Simulation summary

Q: What does r2SCAN+U give for a (011) slab of β-RbMnCl3·2H2O (Rb termination above Cl)?
A: The tensile surface stress averaged over directions is 0.2 N/m.

Task: estimate the r2SCAN+rVV10 result for the (010) surface of SiSeS (Ima2) (ending in Se over S).
Answer: tensile surface stress averaged over directions 0.0 N/m

Q: What does r2SCAN+rVV10 give for the (010) surface of Ba5Cd2Sb4O2 (C2/m) (ending in Ba5Cd2Sb4O2 over Ba5Cd2Sb4O2)?
A: The tensile surface stress averaged over directions is 0.5 N/m.

Task: estimate the r2SCAN+rVV10 result for a (110) slab of O8PdS2 (C2/m) (O termination above O and S).
Answer: tensile surface stress averaged over directions 0.1 N/m

Q: What does r2SCAN+rVV10 give for a (001) slab of botallackite (copper oxychloride) (Cl termination above H)?
A: The tensile surface stress averaged over directions is 0.0 N/m.

Q: What does r2SCAN give for a (10-10) slab of AlYZn (P6_3/mmc) (a half layer of Y termination above ZnAl)?
A: The tensile surface stress averaged over directions is 1.0 N/m.

Task: estimate the r2SCAN result for a (110) slab of A15 trichromium silicide (a half layer of Cr termination above Cr and Si).
Answer: tensile surface stress averaged over directions -2.1 N/m

Task: estimate the r2SCAN+rVV10 result for a (011) slab of Tl3PS4 (thallium tetrathiophosphate) (Pnma) (S termination above Tl).
Answer: tensile surface stress averaged over directions 0.1 N/m

Q: What does r2SCAN+rVV10 give for the (010) surface of Sr5YSe6 (C2/m) (ending in 2 Sr over 2 Se)?
A: The tensile surface stress averaged over directions is 0.5 N/m.

Q: What does r2SCAN give for a (10-2) slab of NSr6Zn2 (P2_1/c) (Sr termination above Sr and Zn)?
A: The tensile surface stress averaged over directions is 0.2 N/m.

Task: estimate the r2SCAN result for the (110) surface of Ru2TiGe (Fm-3m) (ending in Ru2TiGe over Ru2TiGe).
Answer: tensile surface stress averaged over directions 3.3 N/m

Q: What does r2SCAN give for a (10-11) slab of Al4AuCaGe2 (R-3m) (a half layer of Ca termination above Al)?
A: The tensile surface stress averaged over directions is 0.5 N/m.

Task: estimate the r2SCAN result for a (10-11) slab of hcp hafnium (P6_3/mmc) (Hf termination above Hf).
Answer: tensile surface stress averaged over directions 1.7 N/m

Task: estimate the r2SCAN result for a (111) slab of cubic spinel zinc indate (a half layer of In termination above Zn).
Answer: tensile surface stress averaged over directions -1.3 N/m

Q: What does r2SCAN give for a (001) slab of Al2CuIr (Cmme) (a half layer of Cu termination above Al)?
A: The tensile surface stress averaged over directions is 1.0 N/m.

Task: estimate the r2SCAN result for a (0001) slab of layered LiO2Rh (a half layer of Li termination above O).
Answer: tensile surface stress averaged over directions -0.8 N/m